With r2SCAN+rVV10, we obtain for a surface O atom (bonded to Zn, and to Si of the adsorbate; 0.6 Å above the adsorbate-free surface's top heavy atom) beside the adsorbed product of the step SiCl3* → SiCl2* + Cl* (earlier: Si2Cl6 dissociates at its bond to SiCl3; SiCl3 = trichlorosilyl) on bare wurtzite ZnO(101̄0) surface (surface concentration Γ = 0.75 nm⁻²) (remark: the product may have lower forms) a bond length O-Zn of 1.94 Å and a bond length O-Si (to the adsorbate) of 1.58 Å.